Compound & Symmetry & Theory & Separation ΔE between the top valence band and the next lower band at the hole band edge [eV] \\
\hline
Cd$_4$S$_3$Se & R3m & a calculation of effective masses (r2SCAN on HSE06's structure, without spin-orbit coupling) & 0.00 \\
GeMg$_2$P$_4$Sn & I$\bar{4}$ & a calculation of effective masses (r2SCAN on HSE06's structure, without spin-orbit coupling) & 0.12 \\
SSe$_7$Zn$_8$ & F$\bar{4}$3m & a calculation of effective masses (r2SCAN on HSE06's structure, without spin-orbit coupling) & 0.00 \\
α-O$_4$SnW & - & a calculation of effective masses (r2SCAN on HSE06's structure, without spin-orbit coupling) & 0.15 \\
GaSb & - & a calculation of effective masses (r2SCAN on HSE06's structure, without spin-orbit coupling) & 0.00 \\
AlGaMgTe$_4$ & I$\bar{4}$ & a calculation of effective masses (r2SCAN on HSE06's structure, without spin-orbit coupling) & 0.00 \\
K$_3$O$_8$Ta & I$\bar{4}$2m & a calculation of effective masses (r2SCAN on HSE06's structure, without spin-orbit coupling) & 0.26 \\
AlGaS$_4$Zn & I$\bar{4}$ & a calculation of effective masses (r2SCAN on HSE06's structure, without spin-orbit coupling) & 0.04 \\
F$_7$HK$_2$Ti & P2$_1$/m & r2SCAN+U+rVV10 & 0.03 \\
AlBaGaO$_4$ & C2 & a calculation of effective masses (r2SCAN on HSE06's structure, without spin-orbit coupling) & 0.27 \\